1. Br_Se defect in a free-standing 2H-MoSe$_{2}$ monolayer: HSE (remark: a lower bound, as the guest's own compounds aren't counted; not checked against measurements) formation energy of the neutral defect (Mo-rich, Br from solid Br) 0.30 eV, formation energy of the neutral defect (Se-rich, Br from solid Br) 1.46 eV
2. Y on W's site beside a vacancy of S in free-standing monolayer 2H-WS2: HSE (remark: not checked against measurements) formation energy when neutral (from hcp Y, bcc W and α-S) 3.49 eV
3. vacancy–impurity complex In_B–V_N in 2D h-BN (free-standing monolayer): r2SCAN+rVV10 (remark: depends on the cell's size; a lower bound, as the guest's own compounds aren't counted; not checked against measurements) formation energy of the neutral defect (B-rich, In from solid In) 6.93 eV, formation energy of the neutral defect (N-rich, In from solid In) 6.93 eV
4. V_Se–P_Se vacancy–substitution complex, coplanar, in isolated monolayer 2H-WSe$_{2}$: rev-vdW-DF2 (remark: a lower bound, as the guest's own compounds aren't counted; not checked against measurements) charge-neutral formation energy, W-rich limit, P from black phosphorus 2.47 eV, charge-neutral formation energy, Se-rich limit, P from black phosphorus 3.95 eV